Hf3Zr (#25)
functional: WC
density of electronic states g(E) within roughly 0.2 eV on either side of the Fermi level: 0.834 states/eV per atom
mean carrier speed at the Fermi energy: 3.245 10⁵ m/s